Computed values

With r2SCAN meta-GGA, we obtain for NaBr2 (R-3m) a volumetric mass density of 3.22 g/cm^3, an energy relative to the most stable decomposition products of 28 meV atom⁻¹ and an atomisation energy per atom of 2.42 eV per atom.
Calculations on Al2Co2Ba2F3 (P4/nmm) with r2SCAN meta-GGA yield a volumetric mass density of 5.05 g/cm^3, an energy relative to the most stable decomposition products of 201 meV atom⁻¹, an atomisation energy per atom of 4.72 eV per atom and a N(EF) of 0.21 per eV per atom.
Calculations on CrBa2F6 (P-1) with r²SCAN+U yield a volumetric mass density of 5.26 g/cm^3 and an energy relative to the most stable decomposition products of 47 meV atom⁻¹.
Calculations on FeZr2P2 (P-3m1) with r²SCAN+rVV10 yield a volumetric mass density of 6.21 g/cm^3, an energy relative to the most stable decomposition products of 72 meV atom⁻¹, an atomisation energy per atom of 5.98 eV per atom and a N(EF) of 0.20 per eV per atom.
With r2SCAN meta-GGA, we obtain for NbIrBa2O6 (Fm-3m) a volumetric mass density of 8.16 g/cm^3 and an atomisation energy per atom of 6.08 eV per atom.
With DFT (PBE), we obtain for MnCoNaO4 (Imma) a volumetric mass density of 4.49 g/cm^3, an energy relative to the most stable decomposition products of 31 meV atom⁻¹ and an atomisation energy per atom of 4.69 eV per atom.
With r2SCAN meta-GGA, we obtain for TaYCa2O6 (P2_1/c) a volumetric mass density of 5.67 g/cm^3, an energy relative to the most stable decomposition products of 2 meV atom⁻¹ and an atomisation energy per atom of 6.80 eV per atom.
Calculations on LaFe3Si (P4/nmm) with DFT (PBE) yield a volumetric mass density of 6.55 g/cm^3, an energy relative to the most stable decomposition products of 56 meV atom⁻¹, an atomisation energy per atom of 5.00 eV per atom and a N(EF) of 0.81 per eV per atom.
With r²SCAN+rVV10, we obtain for Bi3CuTe4Br2 (P31m) a volumetric mass density of 6.62 g/cm^3, an energy relative to the most stable decomposition products of 55 meV atom⁻¹ and an atomisation energy per atom of 2.82 eV per atom.
Calculations on SnMnNa2S4 (I-4) with r2SCAN meta-GGA yield a volumetric mass density of 2.84 g/cm^3, an energy relative to the most stable decomposition products of 29 meV atom⁻¹ and an atomisation energy per atom of 3.58 eV per atom.
Calculations on BeCaC (Pnma) with r2SCAN meta-GGA yield a volumetric mass density of 2.45 g/cm^3 and an atomisation energy per atom of 4.67 eV per atom.
With r2SCAN meta-GGA, we obtain for Li4HgS3 (P4/mmm) a volumetric mass density of 3.12 g/cm^3, an energy relative to the most stable decomposition products of 30 meV atom⁻¹ and an atomisation energy per atom of 3.12 eV per atom.
Calculations on Ga2PdBr8 (C2/m) with r²SCAN+rVV10 yield a volumetric mass density of 4.31 g/cm^3, an energy relative to the most stable decomposition products of 1 meV atom⁻¹ and an atomisation energy per atom of 2.80 eV per atom.
Calculations on FeMn3CsAs3 (Pmm2) with r²SCAN+rVV10 yield a volumetric mass density of 5.37 g/cm^3, an energy relative to the most stable decomposition products of 27 meV atom⁻¹, an atomisation energy per atom of 3.64 eV per atom and a N(EF) of 0.08 per eV per atom.
Calculations on CuLiTe2 (Cmc2_1) (non-spin-polarized) with r²SCAN+rVV10 yield a volumetric mass density of 5.60 g/cm^3, an atomisation energy per atom of 3.09 eV per atom and a N(EF) of 0.07 per eV per atom.
With DFT (PBE), we obtain for Ba3GeO (Pnma) a volumetric mass density of 5.28 g/cm^3, an energy relative to the most stable decomposition products of -20 meV atom⁻¹ and an atomisation energy per atom of 3.84 eV per atom.